DFT results

crystal & symmetry & method & result \\
\hline
Ni3SiS4 & C2 & DFT (r2SCAN) & average partial charge on nickel by Bader partitioning 0.62 e; average partial charge on silicon by Bader partitioning 2.56 e; average partial charge on sulfur by Bader partitioning -1.11 e \\
Sr3N2 & R-3c & DFT (r2SCAN) & average partial charge on strontium by Bader partitioning 1.35 e; average partial charge on nitrogen by Bader partitioning -2.02 e \\
TiCrB2 & Amm2 & DFT (r2SCAN) & average partial charge on titanium by Bader partitioning 1.45 e; average partial charge on chromium by Bader partitioning 0.60 e; average partial charge on boron by Bader partitioning -1.02 e \\
C13H13BrN2O2 & P21 & r2SCAN+rVV10 & average partial charge on carbon by Bader partitioning 0.28 e; average partial charge on hydrogen by Bader partitioning 0.10 e; average partial charge on oxygen by Bader partitioning -1.20 e; average partial charge on nitrogen by Bader partitioning -1.22 e; average partial charge on bromine by Bader partitioning -0.09 e \\
RaCa2As2 & P-3m1 & r2SCAN+rVV10 & average partial charge on radium by Bader partitioning 1.36 e; average partial charge on calcium by Bader partitioning 1.39 e; average partial charge on arsenic by Bader partitioning -2.07 e \\
Ta4Nb2Si3C3 & C2/c & DFT (r2SCAN) & average partial charge on tantalum by Bader partitioning 1.47 e; average partial charge on niobium by Bader partitioning 1.34 e; average partial charge on silicon by Bader partitioning -0.94 e; average partial charge on carbon by Bader partitioning -1.92 e \\
CaZn5Al2 & Immm & DFT (r2SCAN) & average partial charge on calcium by Bader partitioning 1.39 e; average partial charge on zinc by Bader partitioning -0.59 e; average partial charge on aluminum by Bader partitioning 0.79 e \\
Cu6GaSn & Pmm2 & DFT (r2SCAN) & average partial charge on copper by Bader partitioning -0.08 e; average partial charge on gallium by Bader partitioning 0.21 e; average partial charge on tin by Bader partitioning 0.26 e \\
C7H8N2OS & P21/c & r2SCAN+rVV10 & average partial charge on carbon by Bader partitioning 0.43 e; average partial charge on hydrogen by Bader partitioning 0.08 e; average partial charge on oxygen by Bader partitioning -1.19 e; average partial charge on nitrogen by Bader partitioning -1.27 e; average partial charge on sulfur by Bader partitioning 0.10 e \\
Pd8GaSi2 & C2/m & DFT (r2SCAN) & average partial charge on palladium by Bader partitioning -0.33 e; average partial charge on gallium by Bader partitioning 0.61 e; average partial charge on silicon by Bader partitioning 1.00 e \\
NbSI & F-43m & r2SCAN+rVV10 & average partial charge on niobium by Bader partitioning 1.45 e; average partial charge on sulfur by Bader partitioning -0.95 e; average partial charge on iodine by Bader partitioning -0.50 e \\
Zr6RuBr15 & Im-3m & r2SCAN+rVV10 & average partial charge on zirconium by Bader partitioning 1.95 e; average partial charge on ruthenium by Bader partitioning -2.29 e; average partial charge on bromine by Bader partitioning -0.63 e \\
Ag2ZnSnCl6 & R3 & DFT (r2SCAN) & average partial charge on silver by Bader partitioning 0.63 e; average partial charge on zinc by Bader partitioning 1.24 e; average partial charge on tin by Bader partitioning 1.36 e; average partial charge on chlorine by Bader partitioning -0.64 e \\
CaPd8Pt4 & I4/mmm & DFT (r2SCAN) & average partial charge on calcium by Bader partitioning 1.50 e; average partial charge on palladium by Bader partitioning -0.03 e; average partial charge on platinum by Bader partitioning -0.31 e \\
ZrMnCu4 & F-43m & DFT (r2SCAN) & average partial charge on zirconium by Bader partitioning 1.53 e; average partial charge on manganese by Bader partitioning 0.44 e; average partial charge on copper by Bader partitioning -0.49 e \\
Ba2PdP & P21/m & r2SCAN+rVV10 & average partial charge on barium by Bader partitioning 1.15 e; average partial charge on palladium by Bader partitioning -0.96 e; average partial charge on phosphorus by Bader partitioning -1.34 e \\